Crystal & System & Functional & Remark & Result \\
\hline
amorphous HfO2 with a surface OH density of 6.7 nm⁻² & surface O atom (bonded to 3 Hf; 3.9 Å below the adsorbate-free surface's top heavy atom) beside reacted WCl6 (split into Cl5W (on Hf and O) and Cl (on Hf)), coverage 0.84 per nm² & PBEsol ΔSCF on r²SCAN+rVV10 geometries & its lab check passed, but had no case like this; one small patch, and a learned potential made the glass; other products may be lower & O 1s BE (vs. E_vac of the adsorbate-free surface, one-point calibration to experiment) 534.29 eV; XPS chemical shift of O 1s from the substrate component -0.22 eV \\
silanol-terminated SiO2 (α-cristobalite, (101) face) with 4.9 single ≡Si–OH sites per nm² & O atom (in C9H24N3O3Zr; bonded to O and C; accepting 2 H bonds from O) of the adsorbed product of the step O-Zr(NEtMe)3* + O3 → O-Zr(NEtMe)2(NMeCHMe-OOOH)* (earlier: Zr(NEtMe)4 binds at O-H and loses NEtMe as HNEtMe), coverage 0.61 per nm² & PBEsol ΔSCF on r²SCAN+rVV10 geometries & its lab check passed, but had no case like this; the product may have lower forms; less sure, as electrons probably drifted into a level that the hole pulls down & O 1s BE (vs. E_vac of the adsorbate-free surface, one-point calibration to experiment) 538.56 eV; XPS chemical shift of O 1s from the substrate component 0.62 eV \\
ZnO(10-10) (wurtzite), hydroxylated, with 3.0 terminal OH/nm², 3.0 bridging OH/nm² and 3.0 H2O/nm² & O atom (in C5H7O2; bonded to C, and to Zn of the surface; one of 2 alike) of reacted acetylacetone (enol) (split into C5H7O2 (on Zn) and H (on O)), coverage 0.75 per nm² & HSE06 ΔSCF on r²SCAN+rVV10 geometries & other products may be lower & O 1s BE (vs. E_vac of the adsorbate-free surface, one-point calibration to experiment) 535.97 eV; XPS chemical shift of O 1s from the substrate component 1.02 eV \\
bare monoclinic ZrO2(-111) & O atom (bonded to C) of intact adsorbed CO, coverage 0.75 per nm² & r²SCAN ΔSCF on r²SCAN+rVV10 geometries & its lab check passed, but had no case like this; less sure, as electrons probably drifted into a level that the hole pulls down & O 1s BE (vs. E_vac of the adsorbate-free surface, one-point calibration to experiment) 540.62 eV; XPS chemical shift of O 1s from the substrate component 5.47 eV; relaxation contribution to the O 1s chemical shift with respect to the substrate peak 1.71 eV \\
β-Ga2O3 (010) surface without adsorbates & surface O atom (bonded to Ga, and to Zr of the adsorbate; 1.1 Å above the adsorbate-free surface's top heavy atom) beside reacted ZrCl4 (split into Cl3Zr (on Ga and O) and Cl (on Ga)), coverage 0.73 per nm² & r²SCAN ΔSCF on r²SCAN+rVV10 geometries & its lab check passed, but had no case like this; the surface is metastable, as it has a lower form; other products may be lower & O 1s BE (vs. E_vac of the adsorbate-free surface, one-point calibration to experiment) 535.67 eV; XPS chemical shift of O 1s from the substrate component -0.67 eV; O 1s BE shift from the substrate line (initial-state part only) -0.46 eV; relaxation contribution to the O 1s chemical shift with respect to the substrate peak -0.21 eV \\
AlN(10-10), with one OH on each top Al and one H on each top N & surface O atom (bonded to H and Al, and to Si of the adsorbate; donating an H bond to O; level with the adsorbate-free surface's top heavy atom; one of 2 alike) beside intact adsorbed SiCl4, coverage 1.08 per nm² & HSE06 ΔSCF on r²SCAN+rVV10 geometries & its lab check passed, but had no case like this; the surface is metastable, as it has a lower form; at best metastable, as a reacted form is lower & O 1s BE (vs. E_vac of the adsorbate-free surface, one-point calibration to experiment) 537.62 eV \\
surface-hydroxylated (0001) α-Al2O3 (areal density of bridging OH = 15.3 nm⁻²) & surface O atom (bonded to 2 Al, and to Al of the adsorbate; 0.1 Å below the adsorbate-free surface's top heavy atom; one of 2 alike) beside the adsorbed product of the step O-H* + O-AlMe(OiPr)* → (O)2Al(OiPr)* + CH4 (earlier: AlMe2(OiPr) monomer binds at O-H and loses Me as CH4), coverage 0.73 per nm² & r²SCAN ΔSCF on r²SCAN+rVV10 geometries & its lab check passed, but had no case like this; the product may have lower forms & O 1s BE (vs. E_vac of the adsorbate-free surface, one-point calibration to experiment) 534.00 eV; XPS chemical shift of O 1s from the substrate component -0.24 eV; O 1s BE shift from the substrate line (initial-state part only) -0.71 eV; relaxation contribution to the O 1s chemical shift with respect to the substrate peak 0.47 eV \\
hydroxylated hexagonal La2O3(0001), with 10.0 OH per nm² & surface O atom (bonded to H and 2 La, and to Zr of the adsorbate; level with the adsorbate-free surface's top heavy atom) beside the adsorbed product of the step O-H* + O-Zr(NMe2)3* → (O)2Zr(NMe2)2* + HNMe2 (earlier: Zr(NMe2)4 binds at O-H and loses NMe2 as HNMe2), coverage 0.83 per nm² & HSE06 ΔSCF on r²SCAN+rVV10 geometries & its lab check passed, but had no case like this; one of several forms of this termination; the surface is metastable, as it has a lower form; the product may have lower forms; a little less sure, as it converged slowly & O 1s BE (vs. E_vac of the adsorbate-free surface, one-point calibration to experiment) 534.76 eV \\